First-principles data

- F5 Ni1 Sr1 [P2_1/c, No. 14]: r²SCAN+U computed least direct gap 2.16 eV
- Sr1 Te2 Tl2 [R-3m, No. 166]: HSE06 computed least direct gap 1.97 eV, computed band gap with spin-orbit coupling 1.28 eV, computed least direct gap with spin-orbit coupling 1.41 eV
- Au1 Br2 Cs6 H3 [C2/m, No. 12]: r²SCAN+rVV10 computed least direct gap 2.73 eV, computed band gap with spin-orbit coupling 2.66 eV
- Am1 Gd1 O6 Ra2 [Fm-3m, No. 225]: HSE06 computed least direct gap 3.29 eV